[MACE-MPA-0 (machine-learned potential)] LaSnO2Br [Fmm2]: incompressibility = 53 GPa
[hybrid DFT (HSE06)] Co2CrGaO6 [R3], +1.6% biaxial strain parallel to (0001), zero out-of-plane strain: maximum spin magnetic moment on a single atom = 2.837 Bohr magnetons, median optical transition energy = 4.604 eV